Simulation summary

Within DFT (PBEsol), the (110) face of Al4In (#139) (film thickness 8.5 Å) (remark: doubtful: it includes the strain energy of another functional's geometry) is found to have a surface energy of 0.8 J m-2.
The (010) face of CSZr (#12) (film thickness 7.2 Å) was studied in PET-OMat-S (machine-learned potential), where its surface energy equals 1.1 J m-2.
Within DFT (PBEsol), the (111) face of In3La (#221) (film thickness 10.8 Å) is found to have a surface energy of 0.8 J m-2.
The (100) face of CoHfNiSi2 (#119) (film thickness 7.5 Å) was studied in WC (remark: doubtful: it includes the strain energy of another functional's geometry), where its surface energy equals 2.5 J m-2.
The (100) face of AsGa2P (#31) (film thickness 7.9 Å) was studied in MACE-MPA-0 (machine-learned potential), where its surface energy equals 0.6 J m-2.
The (11-20) face of As4In5P (#160) (film thickness 4.3 Å) was studied in DFT (PBE) (remark: doubtful: it includes the strain energy of another functional's geometry), where its surface energy equals 0.4 J m-2.
The (001) face of rock-salt InN (#225) (film thickness 7.0 Å) was studied in PET-MAD-S 1.6 (machine-learned potential), where its surface energy equals 0.9 J m-2.
The (11-20) face of RhRu (#187) (film thickness 6.7 Å) was studied in PET-MAD-S 1.6 (machine-learned potential), where its surface energy equals 3.1 J m-2.